orthorhombic PtFeSr$_4$O$_8$ [Cmmm] by r2SCAN+U -> magnetization 0.30 T, spin polarisation P(E$_F$) -26 %
Ca2Cu2US5 [C2/m] by DFT (r2SCAN) -> magnetization 0.11 T
hexagonal Sc$_4$CuN$_3$ [P6$_3$/mmc] by DFT (r2SCAN) -> magnetization 0.13 T, spin polarisation P(E$_F$) 2 %
Mn2Cu4InSn [R-3m] by DFT (r2SCAN) -> magnetization 0.80 T, spin polarisation P(E$_F$) -9 %